First-principles data

When orthorhombic Ba2GeSi3 (No. 62) is calculated with DFT-r2SCAN, the E_f is -0.50 eV per atom.
When monoclinic La7Sc8ThO24 (No. 6) is calculated with DFT-HSE06, the E_f is -3.63 eV per atom.
We ran r²SCAN+rVV10 on hexagonal TiNb2S6 (No. 193) and found that its E_f is -1.25 eV per atom.
We ran DFT-r2SCAN on Ba9Ge3N10 (P63/m) and found that its E_f is -0.65 eV per atom.